First-principles data

[PBEsol ΔSCF on r2SCAN+rVV10 geometries] a-SiO2 (4.1 OH/nm²), C atom (in a molecule with no bond to the surface; bonded to 3 H and C) of intact adsorbed Si(nPr)Cl3, areal coverage of 0.69 per square nanometer (remark: not checked against measurements; one small patch, and a learned potential made the glass; the surface is metastable, as it has a lower form): core-level C 1s binding-energy shift (relative to C bonded to 3 H and C in gaseous Si(nPr)Cl3) = -1.36 eV